Simulation summary

hexagonal Ba5Sb3Br in P63/mcm, No. 193 by r²SCAN+rVV10 → density 5.39 g/cm³, energy above competing phases -22 meV/atom, cohesive energy 3.91 eV/atom
tetragonal CsK2NaGe9 in I4mm, No. 107 by r2SCAN → density 3.55 g/cm³, cohesive energy 3.07 eV/atom
rhombohedral In3ZrSn3O12 in R3, No. 146 by r2SCAN → density 6.89 g/cm³, cohesive energy 5.00 eV/atom, states at Fermi level 0.09 per eV per atom
tetragonal Re20Zn3Al7 in P4/mmm, No. 123 by r2SCAN → density 16.02 g/cm³, energy above competing phases 43 meV/atom, cohesive energy 6.09 eV/atom, states at Fermi level 0.46 per eV per atom
Ti3SnN in Pm-3m by r2SCAN → density 6.17 g/cm³, energy above competing phases 96 meV/atom, cohesive energy 5.40 eV/atom, states at Fermi level 0.74 per eV per atom
tetragonal Ti3Si in I-4, No. 82 by r2SCAN → density 4.38 g/cm³, energy above competing phases 23 meV/atom, cohesive energy 5.19 eV/atom, states at Fermi level 0.90 per eV per atom
orthorhombic Mg2Zn3Si2O8(O2) in C2221, No. 20 by r2SCAN → density 3.63 g/cm³, energy above competing phases 144 meV/atom, cohesive energy 4.93 eV/atom
Sc5Ti6B10C6 in P3m1 by r²SCAN+rVV10 → density 4.24 g/cm³, energy above competing phases 15 meV/atom, cohesive energy 6.87 eV/atom, states at Fermi level 0.20 per eV per atom
tetragonal LiCa2YZr2Ti2O12 in P42, No. 77 by r2SCAN → density 4.55 g/cm³, cohesive energy 6.68 eV/atom
cubic Ti3In in Pm-3n, No. 223 by r2SCAN → density 5.94 g/cm³, energy above competing phases 18 meV/atom, cohesive energy 4.29 eV/atom, states at Fermi level 1.12 per eV per atom
rhombohedral Y2(O2)3 in R-3c, No. 167 by r2SCAN → density 4.94 g/cm³, energy above competing phases 180 meV/atom, cohesive energy 5.41 eV/atom
PdHf3O8 in P2 by PBEsol → density 9.09 g/cm³, energy above competing phases 88 meV/atom